r²SCAN+rVV10 predicts that the band of the O-H stretch of weakly hydrogen-bonded OH bonded to Si (2 modes per cell) at the reacting site before the step O-H* + HfCl4 → O-HfCl3* + HCl on α-cristobalite SiO2(101) with 4.9 single silanols per nm² (1.6 nm² cell) has a d_avg of the bonds involved in the stretching mode of 0.968 angstrom, a longitudinal Cartesian force constant between the bonded atoms of 47.1 eV/Å² and a hydrogen-to-oxygen distance in the hydrogen bond of 2.30 angstrom.
r2SCAN predicts that Al3Sc (Pm-3m, No. 221) (L1_2 phase, under uniaxial tensile stress along [110]) (remark: not checked against measurements) has a critical engineering strain ε_c at peak tensile stress of 17.5 %.